| Formula | Space group | Case | Theory | Remark | Result |
|---|---|---|---|---|---|
| Pb on Sn's site in free-standing monolayer 1T-SnS2 | - | - | r2SCAN+rVV10 | a lower bound, as the guest's own compounds aren't counted; not checked against measurements | ΔE$_f$, neutral charge state, Sn-rich, Pb supplied by fcc Pb 1.41 eV; ΔE$_f$, neutral charge state, S-rich, Pb supplied by fcc Pb 0.03 eV |
| substrate-free ZrO$_2$ film with a thickness of 8 cation layers, cut parallel to the (101) plane of the polar Pca21 crystal | - | polar along c, added OH⁻/H⁺ ion pairs at 1 per 37 Å² cell, anion on the positive face and cation on the negative | HSE06 on r2SCAN+rVV10 geometries | this method missed its lab check; sensitive to the arrangement of H; the k-mesh can miss a band edge | ionization energy (IE) from the bulk VBM at the face with positive polarization charge 6.94 eV; IP (bulk VBM, P⁻ surface) 6.82 eV |
| TiO$_2$:Nd,Ta (rutile, 1 Nd_Ti + 1 Ta_Ti in 8 f.u.) | - | space group P1, lowest-energy configuration sampled, fully relaxed at zero pressure, a ≤ b in the parent rutile frame | DFT-PBEsol | not checked against measurements; functionals give different forms of the rutile cell | lattice parameter a 4.876 Å; lattice parameter b 4.893 Å; c 3.042 Å; volume per formula unit 35.99 Å³; maximum deviation of the cell angles from 90° 7.2 degrees |
| organosilicate glass (SiCOH) with one methyl group to each Si (modelled as Si22C22O33H66) | - | reaction Si-CH3 + H2O → Si-OH + CH4 of one molecule with one Si-CH3 bond, mean over 3 typical bonds | rev-vdW-DF2 on r2SCAN+rVV10 geometries | the same calculation in r2SCAN+rVV10 missed its lab check on reaction energies; the glass is a bond-switching model | overall reaction energy from the separated molecule and glass to the reacted glass and gaseous by-product (negative if exothermic) -1.10 eV |
| amorphous Si$_2$N$_2$O with surface coverages of 1.7 nm⁻² for NH$_2$, 3.4 nm⁻² for OH and 3.4 nm⁻² for NH | - | reaction O-H* + GeH4 → O-GeH3* + H2, 1.18 nm² supercell | r2SCAN+rVV10 | its edge-sharing tetrahedra may be unusually reactive; one patch of a glass that a learned potential made; the slab has a lower form | d_Ge-O (new bond, product state) 1.79 Å |
| diamond cubic silicon | Fd-3m, cubic | substitutional hafnium dopant, neutral, Hf relaxed off-center | r2SCAN + T-matrix and Boltzmann transport | this method missed its lab check | κ$_{lat}$(300 K) at a defect concentration of 1×10¹⁷ cm⁻³ 162 W/m-K; κ$_{lat}$(300 K) at a defect concentration of 1×10¹⁸ cm⁻³ 149 W/m-K; lattice heat conductivity for 1 × 10¹⁹ defects per cubic centimeter at 300 K 105 W/m-K; lattice heat conductivity for 1 × 10²⁰ defects per cubic centimetre at 300 K 41.4 W/m-K |
| Al adatom on bare MgO(100) | - | no reaction with the surface | DFT-PBEsol | the same calculation in r2SCAN+rVV10 missed its lab check | binding energy relative to the free atom (positive = bound) 1.41 eV |
| clean molybdenum (110) surface | - | reaction MoO2(acac)2 → MoO(acac)2* + O* (MoO2(acac)2 = bis(acetylacetonato)dioxomolybdenum) at a full inhibitor layer of butanethiol (bound by BuSH → C4H9S* + ½ H2; 5.9 per nm²), lateral cell area 1.54 nm², under 10 Pa of gas | transition-state theory on optB88-vdW//r2SCAN+rVV10 | not checked against measurements; from a constrained structure, not a true saddle; with estimated vibrations | log10 of the surface reaction rate constant relative to the adsorbed state, k in s⁻¹, T = 250 °C -43.8 |
| pair of neutral He and Au atoms in vacuum | - | zero of energy at infinitely separated atoms, lowest electronic state obtained | scalar-relativistic r2SCAN | not checked against measurements | interatomic potential at 1.4 Å 3.096 eV; interatomic potential at 1.5 Å 2.071 eV; interatomic potential at 1.6 Å 1.433 eV; interatomic potential at 1.8 Å 0.753 eV; interatomic potential at 2 Å 0.427 eV; interatomic potential at 2.2 Å 0.245 eV |
| CH$_3$Br* -> CH$_3$* + Br* on γ-TiAl(110) with Al termination | - | - | RPBE//rev-vdW-DF2 | not checked against measurements | ΔE$_r$ (each adsorbed species calculated separately) -1.18 eV |
| Rh$_3$Te$_4$ | C2/m, monoclinic | r2SCAN-relaxed structure, b < c < a | DFT-HSE06 | - | resistivity times electron mean free path (same λ for all states, from the directional mean of the conductivity) 22.3 ×10⁻¹⁶ Ω m² |
| dissociation of an isolated FeS$_2$ molecule into FeS and S⁻ upon capture of a free electron | - | - | ωB97M-V//ωB97X-D3(BJ) | not checked against measurements; a ground state's spin is unsure; spin-contaminated | thermodynamic threshold energy at 0 K 0.81 eV |